Calculations on the band of the Si-O stretch of OH bonded to Si (mixed with the bend of OH bonded to Si; motion of the slab's own bonds; the highest in wavenumber of 3 such; one mode per cell) at the reacting site after the step O-SiHCl2* + H2O → O-SiHCl(OH)* + HCl (earlier: SiHCl3 binds at O-H and loses Cl as HCl) on a-SiO2 surface at a coverage of 4.1 OH/nm² (simulation cell of 1.5 nm²) with PBEsol (remark: not checked against measurements; one small patch, and a learned potential made the glass; the product may have lower forms; rough, from few k-points) yield an infrared intensity (per cell, summed over both in-plane directions) of 110 km/mol. With r²SCAN+rVV10, we obtain for the band of the Si-H stretch of SiH bonded to three Si (one mode per cell) at the reacting site before the step Si-H* + HfCl4 → Si-Cl* + HfHCl3 on Si(100)-(2×1), with one H on each dimer atom (1.2 nm² cell) (remark: not checked against measurements; this method's intensities are noisy on Si and Ge, and weak ones by twofold or more) an infrared intensity (per cell, field normal to the surface) of 17 km/mol. With r²SCAN+rVV10, we obtain for the band of the bend of NH bonded to two Si (mixed with the antisymmetric Si-N stretch of NH bonded to two Si; 9 modes per cell) on β-Si3N4(0001) with 6.0 Si-H and 6.0 NH per nm² (simulation cell of 1.5 nm²) (remark: not checked against measurements) an infrared intensity (per cell, field normal to the surface) of 160 km/mol. With PBEsol, we obtain for the band of the Hf-Cl stretch of Cl bonded to Hf (mixed with the skeletal bend at Hf bonded to three Cl and three O; skeletal bend at Hf bonded to Cl and six O; one mode per cell) at the reacting site before the step O-HfCl3* + H2O → O-HfCl2(OH)* + HCl (earlier: HfCl4 binds at O-H and loses Cl as HCl) on hydroxylated m-HfO2(-111) surface (OH coverage: 2.3 nm⁻² terminal, 2.3 nm⁻² bridging) (simulation cell of 1.3 nm²) (remark: not checked against measurements; less sure, as it couples to atoms that were held) an infrared intensity (per cell, field normal to the surface) of 8.0 km/mol.